Calculated properties

According to r2SCAN meta-GGA, La3AmZr4O14 (R-3m) has a field gradient Vzz (La) of -14.5 ×10²¹ V/m², a field gradient's asymmetry (La) of 0.02, a quadrupole coupling size (La) of 72.0 MHz and a highest NQR line (La) of 15.4 MHz. At the r2SCAN meta-GGA level, tetragonal Ag1 Ba1 Mg2 Pt1 (No. 107) shows a field gradient Vzz (Ba) of 5.34 ×10²¹ V/m², a field gradient's asymmetry (Ba) of 0.00, a quadrupole coupling size (Ba) of 30.5 MHz, a highest NQR line (Ba) of 15.2 MHz, a field gradient Vzz (Mg) of -1.21 ×10²¹ V/m² and a field gradient's asymmetry (Mg) of 0.24. According to r2SCAN meta-GGA, orthorhombic As1 Nb1 Rh1 (No. 62) has a field gradient Vzz (Nb) of -3.94 ×10²¹ V/m², a field gradient's asymmetry (Nb) of 0.40, a quadrupole coupling size (Nb) of 30.5 MHz, a highest NQR line (Nb) of 5.02 MHz, a field gradient Vzz (Rh) of 2.17 ×10²¹ V/m² and a field gradient's asymmetry (Rh) of 0.25. At the r2SCAN meta-GGA level, tetragonal Ni12 Sn3 V1 (No. 123) shows a field gradient Vzz (V) of 1.33 ×10²¹ V/m², a field gradient's asymmetry (V) of 0.00, a quadrupole coupling size (V) of 1.67 MHz and a highest NQR line (V) of 0.359 MHz.